Calculated properties

trigonal InGa5P3As3 (P3m1, no. 156) (P = 3 GPa) was studied in LDA, where its calculated energy band gap equals 0.49 eV.
trigonal GeSSe (P3m1, no. 156) (-1.6% isotropic strain within the (0001) plane) was studied in PBE+D3, where its calculated energy band gap equals 0.00 eV.